Computed values

1. theta-Al₂O₃, oxygen divacancy: hybrid DFT (HSE06) (remark: shallow levels aren't counted) lowest stable q -1 e